formula & space group & case & functional & remark & result \\
\hline
C₂H₆Mg & P2₁/c & using the C₂H₆Zn cell parameters & r²SCAN+D3(BJ)-ATM+SOC & - & theoretical direct band gap 3.225 eV \\
PdCo₂TiSi₄ & Pm & - & OFR2 & doubtful: it includes the strain energy of another functional's geometry & ΔHf -0.39 eV/atom \\
ordered Mg₀.₈Zn₀.₂S & R3m & using the Mg₄ZnSe₅ cell parameters & PET-OMAD-S (machine-learned potential) & - & polycrystalline shear modulus in the Voigt-Reuss-Hill approximation 20.02 GPa; E_VRH 49.67 GPa; C11 62.49 GPa; C12 19.16 GPa; C13 13.83 GPa; C33 68.60 GPa \\
AuNiBa₆ & P-31c & - & DFT-r2SCAN & - & density of states N(E) averaged over approximately EF ± 0.4 eV 0.910 states/eV per atom; polycrystalline shear modulus in the Voigt-Reuss-Hill approximation 7.27 GPa; E_VRH 18.32 GPa; C11 21.93 GPa; C12 7.55 GPa; C13 6.86 GPa \\